Computed values

## HfMgO3 in R-3, No. 148
r2SCAN meta-GGA results
ε(0): 13.9

## CdCa4Se5 in R3m, No. 160
HSE06 hybrid DFT results
a-axis lattice thermal conductivity at 300 K (BTE, HSE06): 4.23 W/(m·K)
lattice thermal conductivity along the b axis at 300 K from the Boltzmann transport equation with HSE06: 4.23 W/(m·K)
phonon thermal conductivity along c at 300 K from Boltzmann transport calculations with the HSE06 hybrid functional: 2.23 W/(m·K)
phonon mean free path at 50% cumulative lattice thermal conductivity at 300 K (BTE, HSE06): 21.9 nm
mean phonon thermal conductivity κph at 300 K for isotopically pure material (Boltzmann transport, HSE06): 3.63 W/(m·K)
four-phonon scattering fraction for heat-carrying phonons at 300 K (BTE, HSE06): 14.6 %

## IrNiSr3O6(11-23) in R-3c, No. 167
r2SCAN meta-GGA results
remark: perhaps lowered by a distortion
γ_surf: 1.03 J/m²

## CoFeHo in Imma, No. 74
r2SCAN+DMFT at 600 K with a fixed double counting, paramagnetic, with an assumed rate for phonons results
DMFT-calculated specific electrical resistance at 600 K: 126 μΩ·cm

## Zn2HgMgSe4 in I-4, No. 82
r2SCAN meta-GGA results
B0: 57 GPa

## Rb2SnO3 in Cmcm
HSEsol results
formation energy: -1.64 eV per atom

## Nb3Li3TeO12 in P1, No. 1
r2SCAN, of the electrons alone, at long wavelengths results
birefringence: 0.037
n: 2.198

## Ba7Sn3O2 in Cmmm, (110) surface
r2SCAN meta-GGA results
γ_surf: 0.43 J/m²

## ZnBeSi2P4 in I-4, No. 82, start: r²SCAN, carriers: holes
G₀W₀@r2SCAN results
G₀W₀ quasiparticle hole mass in the direction of smallest mass: 0.54 m_0
G0W0 hole effective mass along the heaviest direction: 0.57 m_0
assured DOS mass md* for holes from G₀W₀: 1.08 m_0
p-type Fermi surface complexity factor Nv*K* from G0W0: 2.8
assured Fermi surface complexity factor for holes from G0W0: 2.8

## A-site-ordered perovskite YCu3Mn4O12 in Im-3
Boltzmann equation in r2SCAN+U results
remark: without scattering by electrons or spins; metallic, and in good metals electrons carry most of the heat; the lattice part leaves out scattering by electrons, so may be too high
ratio of κph along the most conductive direction to that along the least conductive (300 K, Boltzmann equation, r²SCAN+U): 1.00
minimum over directions of the lattice thermal conductivity κl at 300 K from Boltzmann transport using r2SCAN with a Hubbard U correction: 10.24 W/(m·K)
mean phonon thermal conductivity κph at 300 K calculated using r2SCAN with a Hubbard U correction: 10.24 W/(m·K)

## Ga9Rh3Y2 in Cmcm, No. 63
r2SCAN meta-GGA results
average volume per atom: 16.5 Å3/atom

## AgHgS in C2/m
r2SCAN meta-GGA results
density: 7.80 g/cm3
formation energy ΔEcp relative to the most competing phases: 3 meV atom⁻¹
cohesive energy of the solid: 2.25 eV per atom